Crystal & Space group & Case & Method & Remark & Result \\
\hline
orthorhombic RuCoAl & Cmcm, #63 & -0.8% biaxial strain in the (001) plane & PET-OMat-S (machine-learned potential) & without LO-TO splitting & highest zone-center phonon 395 cm-1 \\
tetragonal Co4NiPd3Si4 & I-42m, #121 & on the lattice of Pt4NiPd3Si4 & DFT (PBEsol) & without LO-TO splitting & highest zone-center phonon 377 cm-1 \\
tetragonal W2IrCo & P4/mmm, #123 & - & HSE06 hybrid DFT & without LO-TO splitting & highest zone-center phonon 266 cm-1 \\
monoclinic Ba3SrHf2S8 & C2, #5 & - & DFT (PBEsol) & - & bulk modulus 32 GPa \\